Calculated properties

Na$_{2}$Ge$_{2}$BiSbTe$_{6}$ (space group Cm) by DFT-PBEsol → enthalpy of mixing ΔH$_{mix}$ from the P3m1 end members NaGeBiTe$_{3}$ and NaGeSbTe$_{3}$ 0.489 meV/atom